According to DFT-PBEsol, perovskite SrHfO3 with 2 Ta substituting for Hf and 1 Sr vacancy per 8 formula units (most stable of the configurations tested, unstressed, P1 space group) (remark: not checked against measurements) has a lowest zone-center optical phonon frequency of the 39-atom cell without LO-TO splitting of 67 1/cm and a highest Γ-point optical phonon frequency (39-atom cell, without LO-TO splitting) of 850 1/cm.